DFT results

crystal; symmetry; system; method; electron density-of-states effective mass (HSE06) [m_0]
strontium zincate (SrZnO2); #62; -; HSE06 with spin-orbit coupling where it matters, at 300 K; 0.35
ordered Sc0.5In0.5N; #33; -; HSE06 with spin-orbit coupling where it matters, at 300 K; 0.46
CaTa2O6; Pnma; -; HSE06 with spin-orbit coupling where it matters, at 300 K; 2.02
GaO6Y3; #36; -; HSE06 with spin-orbit coupling where it matters, at 300 K; 0.47
InO3Sc; #161; -; HSE06 with spin-orbit coupling where it matters, at 300 K; 0.40
Y6TeO12; R-3; -; HSE06 with spin-orbit coupling where it matters, at 300 K; 0.81
CuGe12P3Si16; #1; carriers: electrons; HSE06 with spin-orbit coupling where it matters, at 300 K; 0.76
aluminium antimonate (AlSbO4); #65; -; HSE06 with spin-orbit coupling where it matters, at 300 K; 0.32